Calculated properties

MgLa2SnO6 (space group R-3)
functional: r2SCAN+D3(BJ)-ATM
lowest optical phonon at the zone centre (negative if imaginary): -28.29 cm⁻¹
mean electronic relative permittivity: 4.281
long-wavelength refractive index (mean over directions): 2.069
birefringence (extraordinary less ordinary index): -0.075

chalcopyrite ZnSnAs2 (space group I-42d)
functional: PET-OMat-S+D3(BJ) (machine-learned potential)
lowest optical phonon at the zone centre (negative if imaginary): 52.31 cm⁻¹

In4N2PSb (space group P3m1), (0001) biaxial strain, ε = -3%
functional: DFT (LDA)
lowest optical phonon at the zone centre (negative if imaginary): 15.47 cm⁻¹

Te2Zr (space group R-3m), (0001) biaxial strain, ε = -0.5%
functional: r2SCAN+D3(BJ)
lowest optical phonon at the zone centre (negative if imaginary): 101.9 cm⁻¹

AgOSc (space group P4/nmm), keeping the LuAgO lattice
functional: MACE-MPA-0 (machine-learned potential)
lowest optical phonon at the zone centre (negative if imaginary): 53.27 cm⁻¹

Cu2Se (space group C2/m), keeping the Cu2Te lattice
functional: rVV10
lowest optical phonon at the zone centre (negative if imaginary): 13.27 cm⁻¹

Cu4S3Se3Zr2 (space group Cm), (001) biaxial strain, ε_∥ = -4.5%, ε_⊥ = 0
functional: DFT-PBEsol
lowest optical phonon at the zone centre (negative if imaginary): 43.32 cm⁻¹

Ga2PtRhTi2 (space group P-6m2), (0001) biaxial strain, ε = +0.8%
functional: SevenNet-l3i5 (machine-learned potential)
lowest optical phonon at the zone centre (negative if imaginary): 33.48 cm⁻¹